DFT results

Within HSE12, ZrCu2Hg in Fm-3m (in the ZrCu2Zn lattice) is found to have an electronic density of states near the Fermi level (within about 0.2 eV) of 0.225 states/eV per atom and a mean carrier speed at the Fermi energy of 7.481 10⁵ m/s.

Nb6Cr in C2/m (-1% uniaxial strain along [100]) was studied in r²SCAN, where its electronic density of states near the Fermi level (within about 0.2 eV) equals 1.191 states/eV per atom, its E_strain equals 0.327 meV per atom and its uniaxial stress σ (positive in tension) equals -1.042 GPa.

GaSb in Fm-3m was studied in r²SCAN, where its electronic density of states near the Fermi level (within about 0.2 eV) equals 0.549 states/eV per atom, its mean carrier speed at the Fermi energy equals 11.59 10⁵ m/s and its energy relative to zinc blende equals 298.8 meV per atom.

Within HSE06, YbHgSn in P63mc (+2% biaxial strain in the (0001) plane) (remark: doubtful) is found to have an electronic density of states near the Fermi level (within about 0.2 eV) of 0.129 states/eV per atom.

Mg2LaAg in F-43m was studied in PBEsol, where its electronic density of states near the Fermi level (within about 0.2 eV) equals 0.514 states/eV per atom, its mean carrier speed at the Fermi energy equals 3.487 10⁵ m/s, its arithmetic mean of the Voigt and Reuss shear moduli equals 21.10 GPa, its VRH Young's modulus equals 55.61 GPa, its single-crystal elastic constant C11 equals 70.81 GPa and its single-crystal elastic constant C12 equals 40.82 GPa.

Within PBEsol, Zr2Fe2Al in Immm (-3% uniaxial strain along [100]) is found to have an electronic density of states near the Fermi level (within about 0.2 eV) of 0.783 states/eV per atom, an E_strain of 5.615 meV per atom and a uniaxial stress σ (positive in tension) of -3.615 GPa.

Within vdW-DF2, RuTiAl in I4mm (shear strain of +6.75% between the [110] and [001] directions) is found to have an electronic density of states near the Fermi level (within about 0.2 eV) of 1.312 states/eV per atom, a mean carrier speed at the Fermi energy of 1.708 10⁵ m/s and a largest single-site spin moment (m_max) of 0.000 Bohr magnetons.

Within PBEsol, Mg2LaAs2 in P-3m1 is found to have an electronic density of states near the Fermi level (within about 0.2 eV) of 0.382 states/eV per atom, an arithmetic mean of the Voigt and Reuss shear moduli of 38.77 GPa, a VRH Young's modulus of 97.22 GPa, a single-crystal elastic constant C11 of 111.5 GPa, a single-crystal elastic constant C12 of 41.77 GPa and a single-crystal elastic constant C13 of 45.02 GPa.

Within HISS+SOC, TiPd2Cu in I4/mmm is found to have an electronic density of states near the Fermi level (within about 0.2 eV) of 0.382 states/eV per atom and a mean carrier speed at the Fermi energy of 5.179 10⁵ m/s.

Within LDA, MnFe2Co3 in P4/mmm (+2.4% biaxial (110) strain at constant perpendicular cell length) is found to have an electronic density of states near the Fermi level (within about 0.2 eV) of 0.344 states/eV per atom, a spin polarization near the Fermi level of 5.58 % and a largest single-site spin moment (m_max) of 3.443 Bohr magnetons.

YGe3 in Cmcm (+1% uniaxial strain parallel to [010]) was studied in HSE06, where its electronic density of states near the Fermi level (within about 0.2 eV) equals 0.251 states/eV per atom, its E_strain equals 0.763 meV per atom and its uniaxial stress σ (positive in tension) equals 1.276 GPa.

Sc4InAl in P-6m2 was studied in HSE06, where its electronic density of states near the Fermi level (within about 0.2 eV) equals 0.968 states/eV per atom.